With r2SCAN, we obtain for a (10-10)-oriented surface of iron tetraboride (FeB4) in P6_3/mmc, no. 194 (7.4 Å film) a N(E) within ~0.2 eV of EF of 0.265 states/eV per atom, a spin polarization near EF of -20.99 % and a maximum local spin moment of 2.327 Bohr magnetons.

With HSE06, we obtain for a neutral vacant Li site (next to 3 As, 1 Li and 2 Na) in Cs2NaLi3As2 in Pm, no. 6 (32-atom cell, from the pure elements) (remark: doubtful: it includes the strain energy of another functional's geometry) an E_form of 1.42 eV.